Computed values

When a neutral P vacancy in Ga4AsP3 (space group P-43m) (P-rich) is calculated with DFT-r2SCAN, the formation energy is 3.89 eV. We ran DFT-r2SCAN on a neutral vacant Sr site (VSr) in SrAu₂Sn₂ (space group P4/nmm, #129) (Sr-rich) and found that its formation energy is 3.44 eV. When a neutral Al vacancy in Ga2AlSb3 (space group I-4m2) (Al-rich) is calculated with r2SCAN+rVV10, the formation energy is 2.53 eV. When a neutral vacant S site (VS) in stannite copper cadmium tin sulfide (S-rich) is calculated with DFT-r2SCAN, the formation energy is 1.78 eV. We ran r2SCAN+rVV10 on a neutral vacant S site (VS) in PbSnS₃ (space group Pnma, #62) (site 4c at 0.29 0.25 0.71, S-rich) and found that its formation energy is 1.72 eV. When a neutral Pt vacancy in Nb2Pt3 (space group Immm) (site 4i at 0 0 0.2, Pt-rich) is calculated with DFT-r2SCAN, the formation energy is 2.44 eV. We ran DFT-r2SCAN on a neutral vacant Zn site (VZn) in Mg₂Co₂AgZn₅ (space group P4/mbm, #127) (site 2c at 0 0.5 0.5, Zn-rich) (remark: ends as Co on Zn's site beside a vacancy of Co) and found that its formation energy is -0.13 eV. We ran r2SCAN+rVV10 on a neutral vacant Zn site (VZn) in ordered CaMg₀.₅Zn₀.₅Bi₂ (space group I4̄m2, #119) (Zn-rich) and found that its formation energy is 0.47 eV. When a neutral vacant O site (VO) in SrMn₄O₈ (space group C2/m, #12) (site 8j at 0.23 0.24 0.32, O-rich) is calculated with r2SCAN+U, the formation energy is 3.15 eV. When a neutral vacant Ca site (VCa) in CaPtSi₃ (space group I4mm, #107) (Ca-rich) is calculated with DFT-r2SCAN, the formation energy is 3.38 eV. When a neutral Hf vacancy in hcp Hf (space group P63/mmc) (Hf-rich) is calculated with DFT-r2SCAN, the formation energy is 2.57 eV. In experiments on Hf (α (hcp), P63/mmc), the vacancy formation energy is 2.45 eV. When a neutral vacant F site (VF) in SrMnSbF (space group P4/nmm, #129) (F-rich) is calculated with DFT-r2SCAN, the formation energy is 6.51 eV.